Simulation summary

Formula & Symmetry & Case & Theory & Remark & Result \\
\hline
beta-Ga2O3 & C2/m & Be on Ga's site next to S on O's site, charge -1, on the Ga site with 4 O at 1.84 to 1.87 Å and the O site with 3 Ga at 1.84 to 1.94 Å & DFT-r2SCAN & such values missed their lab check & initial-state chemical shift of the O 1s binding energy with respect to the defect-free host, averaged over 3 atoms located 2.1 Å from the center of the defect -0.85 eV; initial-state chemical shift of the O 1s binding energy with respect to the defect-free host, averaged over 2 atoms located 3.0 Å from the center of the defect -0.46 eV; initial-state shift in O 1s core-electron binding energy (ΔCEBE) from its perfect-crystal value, for a single atom 3.8 Å from the defect center -0.35 eV; initial-state chemical shift of the O 1s binding energy with respect to the defect-free host, averaged over 2 atoms located 3.9 Å from the center of the defect -0.41 eV \\
monoclinic ZrO2 & P21/c & La on Zr's site next to Ti on Zr's site, charge -1 & DFT-r2SCAN & such values missed their lab check & initial-state shift in O 1s core-electron binding energy (ΔCEBE) from its perfect-crystal value, for a single atom 0.9 Å from the defect center 0.08 eV; initial-state shift in O 1s core-electron binding energy (ΔCEBE) from its perfect-crystal value, for a single atom 2.1 Å from the defect center 0.11 eV; initial-state shift in O 1s core-electron binding energy (ΔCEBE) from its perfect-crystal value, for a single atom 2.4 Å from the defect center 0.21 eV; initial-state shift in O 1s core-electron binding energy (ΔCEBE) from its perfect-crystal value, for a single atom 2.6 Å from the defect center -0.28 eV; initial-state chemical shift of the O 1s binding energy with respect to the defect-free host, averaged over 2 atoms located 3.1 Å from the center of the defect -0.21 eV; O 1s binding energy shift from the defect-free crystal in the initial-state approximation, for one atom 3.2 Å from the defect centre (lower value of 2 site types at this distance) -0.48 eV \\
monoclinic HfO2 & P21/c & Te on O's site, charge +2, on the O site with 3 Hf at 2.04 to 2.14 Å & DFT-r2SCAN & such values missed their lab check & initial-state shift in O 1s core-electron binding energy (ΔCEBE) from its perfect-crystal value, for a single atom 2.4 Å from the defect center 1.17 eV; initial-state shift in O 1s core-electron binding energy (ΔCEBE) from its perfect-crystal value, for a single atom 2.5 Å from the defect center 0.97 eV; initial-state chemical shift of the O 1s binding energy with respect to the defect-free host, averaged over 2 atoms located 2.7 Å from the center of the defect 0.62 eV; initial-state shift in O 1s core-electron binding energy (ΔCEBE) from its perfect-crystal value, for a single atom 2.8 Å from the defect center 0.53 eV; O 1s binding energy shift from the defect-free crystal in the initial-state approximation, for one atom 2.9 Å from the defect centre (lower value of 2 site types at this distance) 0.41 eV; initial-state O 1s core-level shift (CLS, binding-energy scale) from pristine bulk for one atom in the shell 2.9 Å from the defect center, higher in value of the shell's 2 site classes 0.54 eV \\
corundum (Al$_{2}$O$_{3}$) & - & $\mathrm{Si_{Al}}$-$\mathrm{Ca_{Al}}$ associate, defect charge of -2 & DFT-r2SCAN & such values missed their lab check & initial-state shift in O 1s core-electron binding energy (ΔCEBE) from its perfect-crystal value, for a single atom 3.0 Å from the defect center -1.91 eV; initial-state shift in O 1s core-electron binding energy (ΔCEBE) from its perfect-crystal value, for a single atom 3.2 Å from the defect center -1.13 eV; O 1s binding energy shift from the defect-free crystal in the initial-state approximation, for one atom 3.4 Å from the defect centre (lower value of 2 site types at this distance) -1.72 eV; initial-state O 1s core-level shift (CLS, binding-energy scale) from pristine bulk for one atom in the shell 3.4 Å from the defect center, higher in value of the shell's 2 site classes -0.76 eV; initial-state shift in O 1s core-electron binding energy (ΔCEBE) from its perfect-crystal value, for a single atom 3.7 Å from the defect center -1.35 eV; initial-state shift in O 1s core-electron binding energy (ΔCEBE) from its perfect-crystal value, for a single atom 4.0 Å from the defect center -1.25 eV \\